DFT results

intermetallic ZrTiAl₆ (P6̄m2, no. 187)
functional: optB86b-vdW
formation energy: -0.35 eV/atom

zinc zirconium oxide (ZnZrO₃) (R3̄, no. 148)
functional: r²SCAN
formation energy: -2.78 eV/atom